Computed values

Crystal & Method & Remark & Result \\
\hline
Si$_{28}$Te$_{72}$ glass & r2SCAN+rVV10 & a learned potential made the glass & density 4.546 g/cm³; Young's modulus 15.342 GPa; mean coordination 2.570; mean bond length 2.570 Å; formation energy 0.023 eV/atom \\
amorphous Si75Ca25 oxynitride with 18% N & r2SCAN+rVV10 & a learned potential made the glass & mean Born charge (Ca) 2.39 e; mean Born charge (N) -2.07 e; mean Born charge (O) -1.78 e; mean Born charge (Si) 3.13 e \\